At the optB88-vdW level, As1 B5 N2 P2 (Imm2, no. 44) shows a calculated energy gap of 1.0 eV.